First-principles data

TaMnRh2 (P4/mmm) by HSEsol (remark: doubtful: it relaxed to a cell whose proportions differ from the given one's by over 8%) => net magnetization 0.99 μB per atom
AlPd₂V (Fm-3m), in the unit cell of VNi₂Al by SCAN+rVV10 => net magnetization 0.53 μB per atom
GaInMnTe₄ (I-4), in the unit cell of MgInGaTe₄ by GGA-PBEsol => net magnetization 0.71 μB per atom
Pd8NiPt (Cmmm) by HSE (remark: doubtful) => net magnetization 0.49 μB per atom